Calculated properties

We ran r2SCAN+SOC on the (010) surface of Pd2B (space group Pnnm) (10.2 Å film) and found that its E_vac − EF is 4.51 eV. We ran HSE12s on intermetallic IrRh₂In₃ (space group Cmmm, no. 65) and found that its calculated electronic band gap is 0.00 eV. When intermetallic ScZrRuGa (space group P4mm, no. 99) is calculated with DFT-PBEsol, the softest optical mode frequency at q = 0 (negative if unstable) is 137.5 cm-1. We ran DFT-r2SCAN on the (010) facet of barium gold nitride Ba₂AuN₂ (space group C2/c, no. 15) (film thickness 6.4 Å) and found that its ⟨dNN⟩ is 2.213 Å, its z_max − z_min of the slab's atomic positions is 4.965 Å and its minimum nearest-neighbour distance is 1.231 Å. When the (010) facet of scandium molybdenum boride ScMoB₂ (space group Amm2, no. 38) (film thickness 8.1 Å) is calculated with DFT-r2SCAN, the E_surf is 3.24 J m⁻². We ran DFT-PBEsol on the (100) surface of SrCa2Zn2 (space group Cmmm) (4.4 Å film) and found that its DOS near EF (about ±0.2 eV) is 0.894 states/eV per atom. When the (100) facet of intermetallic Au₂Zn₃ (space group Fdd2, no. 43) (film thickness 4.6 Å) is calculated with MACE-MPA-0 (machine-learned potential), the E_surf is 0.54 J m⁻². We ran DFT-PBEsol on substitutional iron on the cobalt site (Fe_Co) (next to 8 Co and 4 Ir) in intermetallic Ir₃Co₅ (space group I4/mmm, no. 139) (on 1 of 20 sublattice sites) and found that its DOS near EF (about ±0.4 eV) is 1.389 states/eV per atom, its degree of spin polarisation around EF is -8.42 %, its total spin magnetic moment of the cell is 27.78 μ_B and its largest atomic spin magnetic moment is 2.641 μ_B.